DFT results

DFT-r2SCAN run on O vacancy near the interface of a-Al2O3 on In2O3(001) in the bixbyite (Ia-3) structure, 0.0 Å into the amorphous Al2O3 from interface 2, at a site bonded to 2 Al + 2 In (remark: one site in one model; one charge is only metastable; a nearby site is lower; a lower state of another sort isn't counted; includes a wider rearrangement of the stack; not converged with the cell's size; a lower structure may be missing; the same calculation in HSE06 missed its lab check) finished: charge-transition level (+2/+1) above the valence band edge of bixbyite In2O3 = 2.24 eV